Computed values

At the WC level, Rh substituting for Pd in Ca2PdH4 [I4/mmm] (1 in 5) (remark: doubtful: the moment doesn't fit the electron count, so bands are partly filled on this k-mesh) shows a total spin moment m_s of the cell of 0.778 Bohr magnetons and a maximum local spin moment of 0.318 Bohr magnetons.
According to PBEsol, a neutral indium vacancy (site 2 of 2) in RbYIn2I6 [R3, no. 146] (30-atom simulation cell) (remark: doubtful: the moment doesn't fit the electron count, so bands are partly filled on this k-mesh) has a calculated maximum gap around the Fermi energy of 1.918 eV and a calculated occupied-unoccupied gap of 0.000 eV.
According to PET-OMat-S (machine-learned potential), RuNi3Ge2 [Pmc21] has a modulus of rigidity (Hill average) of 51.43 GPa, a Young's modulus (Voigt–Reuss–Hill average) of 141.1 GPa, an isotropic Poisson ratio (VRH) of 0.371, a longitudinal wave speed c_L in a polycrystal of 5.203 km s⁻¹, a transverse elastic wave velocity in the polycrystal of 2.353 km s⁻¹ and an elastic Debye temperature θ_D of 339.6 K.
According to HSE06, a neutral P interstitial in In5GaP6 [C222] (24-atom cell) has a calculated maximum gap around the Fermi energy of 0.869 eV and a calculated occupied-unoccupied gap of 0.000 eV.
At the PBEsol level, Nb2CoIr5 [I4/mmm, no. 139] shows an average DOS within approximately ±0.4 eV of the Fermi level of 0.544 states/eV per atom, a max. Γ phonon freq. (computed cell) of 225.9 1/cm and an excess enthalpy over a mechanical mixture of Pm-3m NbIr3 and Pm-3m NbCo3 of 13.89 meV per atom.
According to PBEsol, Si substituting for Se in zinc-blende BeSe [F-43m] (1 in 27) has a calculated maximum gap around the Fermi energy of 1.279 eV and a calculated occupied-unoccupied gap of 0.000 eV. In the lab, undoped BeSe (F-43m) shows a band gap of 4.0 eV.
According to r2SCAN, a neutral aluminum vacancy in InGa2AlSb4 [P-42m, no. 111] (32-atom host supercell, chemical potentials taken from the elemental phases) has an E_form of 2.66 eV.
At the PBEsol level, arsenic replacing selenium in Cu2CdSnS2Se2 [C2, no. 5] (site fraction 1/8) shows a substitution energy of 1.02 eV.
At the HSE06 level, the Al4P2AsSb(11-20) surface [P3m1, no. 156] (4.0-Å-thick slab) shows an average nearest-neighbour interatomic distance of 2.362 Å, a slab thickness between the outermost nuclei of 3.030 Å and a shortest interatomic distance of 2.292 Å.
According to HSE06, a neutral Rh vacancy in AgRhSnS4 [Imma] (28-atom cell) (remark: doubtful: a missing or small moment may come from starting with too little spin, or none) has a calculated maximum gap around the Fermi energy of 1.387 eV and a calculated occupied-unoccupied gap of 0.000 eV.
At the r²SCAN+D3(BJ)+SOC level, the (110) surface of Sc2Pd2Ge [C2/c] (9.5 Å film) (remark: doubtful: it includes the strain energy of another functional's geometry) shows a surface energy of 1.90 J m⁻².
According to HSE06, a neutral tantalum vacancy in PdTa2Te6 [C2/m, no. 12] (27-atom simulation cell) has an average DOS within approximately ±0.4 eV of the Fermi level of 0.297 states/eV per atom.
According to AM05, Re substituting for Zr (12-fold site) in Zr5Te4 [I4/m] (1 in 15) has an average DOS within approximately ±0.4 eV of the Fermi level of 0.637 states/eV per atom.
At the TM level, FeBi2HfO6 [P21/c, no. 14] shows a net spin moment of 0.40 Bohr magnetons per atom.
At the PET-OMat-S (machine-learned potential) level, the inverse Heusler Fe2CoAl(110) surface (4.0-Å-thick slab) shows a surface energy of 2.14 J m⁻².
According to PBEsol, a neutral platinum vacancy (site 2 of 2) in Y4RuPt3 [P4/mmm, no. 123] (32-atom simulation cell) has an average DOS within approximately ±0.4 eV of the Fermi level of 0.498 states/eV per atom.
At the r²SCAN+SOC level, ZrMnFeP2 [I-4m2, no. 119] shows an average DOS within approximately ±0.4 eV of the Fermi level of 0.538 states/eV per atom.
At the HSE12 level, Sr2CoNbO6 [Fm-3m] shows a calculated maximum gap around the Fermi energy of 4.245 eV and a calculated occupied-unoccupied gap of 4.245 eV.
At the PBEsol level, a (101) film of CaGe3 (about 13 Å thick) shows an average DOS within approximately ±0.2 eV of the Fermi level of 0.426 states/eV per atom.
According to WC, the Ru4Rh(0001) surface [P-3m1, no. 164] (21.3-Å-thick slab) (remark: doubtful: it includes the strain energy of another functional's geometry) has a surface energy of 2.28 J m⁻².
According to r2SCAN, a neutral iron vacancy in Ta6VFe [I4/mmm, no. 139] (32-atom simulation cell) has an average outward relaxation of the first-neighbor shell around the defect of -0.023 Å and a maximum host-atom displacement of 0.051 Å.
According to LDA, neutral antisite aluminum on the molybdenum sublattice in WMo2Al [Fm-3m, no. 225] (32-atom host supercell, chemical potentials taken from the elemental phases) (remark: doubtful: it includes the strain energy of another functional's geometry) has an E_form of -0.16 eV.
At the r2SCAN level, the (10-10) surface of La3AgAl3Ge2 [P-62m] (18.9 Å film) shows an E_vac − E_F of 2.35 eV.
According to HSE06, germanium replacing boron (site 2 of 4) in B3P2As [Pmm2, no. 25] (site fraction 1/12) (remark: doubtful: it includes the strain energy of another functional's geometry) has a substitution energy of 3.11 eV.